{"compound": "Si hop via Si0–Si2+–O at the (001) Si/SiO2 interface (model A, entry 47, d_Si–Si = 2.36 Å, θ_Si–O–Si = 147°)", "method": "r2SCAN (VASP, relaxed, arrangements: 3, force limit: 0.015)", "energy change ΔE of the diffusion jump [eV]": -1.42}
{"compound": "B migration along Si²⁺–O–Si³⁺ at the Si(001)/SiO2 interface under +4.2% strain (model B, across site 19, Si–O–Si angle 148°)", "method": "HSE06 (VASP, on a learned potential's structure, mesh: 2)", "energy change ΔE of the diffusion jump [eV]": 0.920}